[r²SCAN+rVV10] bare TiN (100) substrate, surface N atom (bonded to 5 Ti, and to Si of the adsorbate; 0.3 Å above the adsorbate-free surface's top heavy atom) beside the adsorbed product of the step SiMe3(NHSiMe3) → SiMe3* + NHSiMe3*, coverage 0.86 per nm² (remark: the program warned about the relaxation's electronic state; the product may have lower forms): shortest bond length N-Ti = 2.24 Å, longest bond length N-Ti = 2.43 Å, bond length N-Si (to the adsorbate) = 1.75 Å